Computed values

[r²SCAN] a-InGaZnO4 (low density, 4.75 g/cc), 24 In atoms, quenched structure 3, no defects (remark: such values missed their lab check, which had only other elements; a learned potential made the glass): avg. ¹¹⁵In QCC magnitude (C_Q, all sites) = 205 MHz, mean abs(C_Q) of ¹¹⁵In (3 sites, In–O CN = 4) = 295 MHz, mean abs(C_Q) of ¹¹⁵In (17 sites, In–O CN = 5) = 193 MHz, mean abs(C_Q) of ¹¹⁵In (4 sites, In–O CN = 6) = 191 MHz